Calculated properties

| Crystal | Symmetry | System | Theory | Theoretical widest gap near the Fermi level [eV] | Theoretical gap between filled and empty levels [eV] | Net spin moment of the cell [μB] | Largest spin moment on one atom [μB] |
|---|---|---|---|---|---|---|---|
| MgMn4O6 | P-1 | Cr substituting for Mn (site 1 of 2), 1 in 12 | HSE | 2.017 | 2.017 | 3 | 3.904 |